Simulation summary

| crystal | symmetry | method | average electron effective mass [m_e] |
|---|---|---|---|
| LiRb5SOTe | P4mm, #99 | mBEEF | 0.45 |
| Ba3MgO4 | R-3c | r²SCAN | 0.54 |
| Cd5Mg3Se4Te4 | R3m | PBEsol | 0.10 |
| Ga4InAlP4Sb2 | C2, #5 | vdW-DF3-opt1 | 0.06 |
| Cs3VO4 | Imm2 | SG4 | 0.67 |
| BeMg3O4 | P63mc, #186 | BLYP | 0.42 |
| TiLa2BaO6 | R3, #146 | PBEsol | 2.64 |
| MgCdZnSe2S | P1 | HSE06 | 0.17 |
| Mg2NaRbAs2 | P4mm, #99 | PBEsol | 0.12 |
| Ba2Sr2Ti2Te3Se5 | P1 | PBEsol | 1.30 |
| ZrCaP2O8 | C2/m, #12 | r²SCAN | 1.68 |
| Ga2BaO4 | Ama2, #40 | r2SCAN+D4 | 0.39 |